polar orthorhombic (Pca21) HfO2 with Ca on 3.12% of the cation sites and compensating vacancies on 1.56% of the O sites ((111) film at +3% biaxial strain, one quasi-random Hf31CaO63 cell, uniform polarization reversal through the tetragonal structure) was studied in PBEsol (remark: not checked against measurements; the tetragonal structure is no minimum here, so the path may pass by others), where its polarisation switching barrier equals 29.6 meV per formula unit, its E_reversed − E_initial (dopants fixed in place) equals 5.1 meV per formula unit and its spontaneous polarization P_s (half the switched charge along c) equals 39.9 μC cm⁻².
Hf0.5Zr0.5O2 with tungsten on 6.25% of its cation sites and charge-compensating vacancies on 3.12% of its cation sites, in the polar orthorhombic Pca2_1 phase (σ = 0, one Zr15Hf14W2O64 SQS supercell, coherent polarization reversal with polar/spacer layer exchange) was studied in r2SCAN+rVV10 (remark: not checked against measurements; another path to the same state is lower), where its polarisation switching barrier equals 87.8 meV per formula unit.
Within LDA, polar o-HfO2 co-doped on the cation sublattice with Y (3.12%) and Nb (3.12%) (zero stress, single Hf30YNbO64 SQS, homogeneous polarization switching via the tetragonal phase) (remark: not checked against measurements) is found to have a polarisation switching barrier of 70.1 meV per formula unit, an E_reversed − E_initial (dopants fixed in place) of -1.5 meV per formula unit and a spontaneous polarization P_s (half the switched charge along c) of 56.7 μC cm⁻².
Sc-doped polar orthorhombic Hf0.5Zr0.5O2 (Pca2₁) with Sc on 6.25% of cation sites and charge-compensating vacancies on 1.56% of O sites (zero stress, single Hf15Zr15Sc2O63 SQS, homogeneous polarization switching via the tetragonal phase) was studied in PBEsol (remark: not checked against measurements), where its polarisation switching barrier equals 44.9 meV per formula unit, its E_reversed − E_initial (dopants fixed in place) equals 5.7 meV per formula unit and its spontaneous polarization P_s (half the switched charge along c) equals 50.7 μC cm⁻².
Pca21-phase Hf0.5Zr0.5O2 doped with 6.25% Y and 3.12% Ce (cation-site basis) and containing 1.56% compensating O vacancies (O-site basis) (zero stress, single Zr15Hf14Y2CeO63 SQS, homogeneous polarization switching via the tetragonal phase) was studied in r2SCAN (remark: not checked against measurements), where its polarisation switching barrier equals 47.1 meV per formula unit, its E_reversed − E_initial (dopants fixed in place) equals 25.5 meV per formula unit and its spontaneous polarization P_s (half the switched charge along c) equals 45.1 μC cm⁻².
polar orthorhombic (Pca21) ZrO2 with Al on 6.25% of the cation sites, Ga on 6.25% of the cation sites and compensating vacancies on 3.12% of the O sites (stress-free, one quasi-random Zr28Al2Ga2O62 cell, uniform polarization reversal with oxygen crossing the cation planes, through Pbcm) was studied in HSE06 on r2SCAN+rVV10 geometries (remark: not checked against measurements; the polar phase is strongly distorted; includes an atom's hop to another site), where its polarisation switching barrier equals 166.0 meV per formula unit.
polar orthorhombic (Pca21) ZrO2 with Y on 6.25% of the cation sites and compensating vacancies on 1.56% of the O sites ((001) film at -3% biaxial strain, one quasi-random Zr30Y2O63 cell, uniform polarization reversal through the tetragonal structure) was studied in HSE06 on r2SCAN+rVV10 geometries (remark: not checked against measurements), where its polarisation switching barrier equals 31.6 meV per formula unit.
Within LDA, Gd-doped polar orthorhombic ZrO2 (Pca2₁) with Gd on 6.25% of cation sites and charge-compensating vacancies on 1.56% of O sites ((111) film, -1% biaxial strain, one Zr30Gd2O63 SQS, lowest-barrier unconstrained switching path found, 32 f.u.) (remark: not checked against measurements) is found to have a polarisation switching barrier of 15.5 meV per formula unit.
Within r2SCAN+rVV10, Pca21-phase HfO2 doped with 6.25% Gd and 6.25% Sc (cation-site basis) and containing 3.12% compensating O vacancies (O-site basis) (zero stress, single Hf28Gd2Sc2O62 SQS, homogeneous polarization switching via the tetragonal phase) (remark: not checked against measurements) is found to have a polarisation switching barrier of 48.7 meV per formula unit, an E_reversed − E_initial (dopants fixed in place) of 22.2 meV per formula unit and a spontaneous polarization P_s (half the switched charge along c) of 44.9 μC cm⁻².
Within HSE06 on r2SCAN+rVV10 geometries, ZrO2 (polar orthorhombic, No. 29) doped with La on 12.5% of cation sites and F on 6.25% of anion sites (zero stress, single Zr28La4O60F4 SQS, homogeneous polarization switching via Pbcm, O ions crossing the cation planes) (remark: not checked against measurements) is found to have a polarisation switching barrier of 157.2 meV per formula unit.
Zn-doped polar orthorhombic Hf0.5Zr0.5O2 (Pca2₁) with Zn on 6.25% of cation sites and charge-compensating vacancies on 3.12% of O sites (zero stress, single Hf15Zr15Zn2O62 SQS, homogeneous polarization switching via Pbcm, O ions crossing the cation planes) was studied in r2SCAN+rVV10 (remark: not checked against measurements), where its polarisation switching barrier equals 159.6 meV per formula unit, its E_reversed − E_initial (dopants fixed in place) equals 23.3 meV per formula unit and its spontaneous polarization P_s (half the switched charge along c) equals 69.5 μC cm⁻².
Within PBEsol, polar o-HfO2 co-doped on the cation sublattice with In (12.5%) and Nb (12.5%) (zero stress, single Hf24In4Nb4O64 SQS, homogeneous polarization switching via the tetragonal phase) (remark: not checked against measurements; the tetragonal structure is no minimum here, so the path may pass by others) is found to have a polarisation switching barrier of 61.3 meV per formula unit, an E_reversed − E_initial (dopants fixed in place) of 0.0 meV per formula unit and a spontaneous polarization P_s (half the switched charge along c) of 53.7 μC cm⁻².